DFT results

- Pb2Y2O7 (No. 227): DFT-HSE06 calculated bandgap energy 2.35 eV